Calculated properties

low-density amorphous InGaZnO4 (5.53 g/cm³), O atom (bonded to 3 In; 3.28 Å from the defect) at interstitial H (charge +1; as a hydroxyl; nearest metals Zn at 2.5 Å, Zn at 2.5 Å, In at 2.8 Å, Zn at 3.4 Å and In at 3.5 Å) / r2SCAN meta-GGA (remark: not checked against measurements; a learned potential made the glass; without the cell's charged background, about 0.2 eV higher per unit of positive charge; with the core hole its sign may differ) / initial-state O 1s core-level binding energy shift relative to the O average in the defect-free film: -0.39 eV / initial-state O 1s core-level shift (CLS) from the same atom's binding energy in the pristine structure: 0.08 eV